Computed values

When an O atom (bonded to 2 In and 1 Zn; 3.95 Å from the defect) at interstitial H (charge -1; as H on metal; nearest metals Zn at 1.7 Å, In at 1.9 Å, Zn at 2.2 Å, Zn at 3.3 Å and Zn at 3.3 Å) in non-crystalline In–Ga–Zn oxide with [In]:[Ga]:[Zn] = 5:1:6 is calculated with LAK on r²SCAN geometries (remark: such values missed their lab check; a learned potential made the glass; usually not the lowest form at this charge), the ¹⁷O quadrupolar coupling constant C_Q is 2.93 MHz.

When a substitutional Be impurity at the Al site in cubic PtAl2 (Fm-3m) (rich limits from the elemental reference phases or the onset of spontaneous vacancy formation, neglecting secondary compound phases) is calculated with DFT (r2SCAN) (remark: not checked against measurements), the dissolution energy of Be from bulk Be (Pt-rich) is -0.16 eV and the dissolution energy of Be from bulk Be (Al-rich) is 1.29 eV.

When gaseous TiCl4(thf) (name: tetrachloro(tetrahydrofuran)titanium) is calculated with B2GP-PLYP-D3(BJ)//ωB97X-D3(BJ) (remark: not checked against measurements), the vertical ionization energy is 10.53 eV, the adiabatic ionisation energy is 9.43 eV, the EA_vert is 1.84 eV, the EA_ad is 2.38 eV and the vertical detachment energy of the anion is 2.75 eV.

We ran r²SCAN+rVV10 on a MgCl2 bilayer with antiparallel layers shifting laterally from AbC AcB to AbC BaC stacking order (stacking notation starts at the bottom, capitals mark anions) and found that its a (constrained to the monolayer lattice constant aML) is 3.613 angstrom.